ZnTiₓGe₁₋ₓO₃ (x = 0.875) (R3̄, rhombohedral), randomly mixed alloy
functional: HSE06
calculated Eg: 4.78 eV

orthorhombic BaZn(CN₂)₂ (Pbca, orthorhombic)
functional: r²SCAN
calculated Eg: 4.04 eV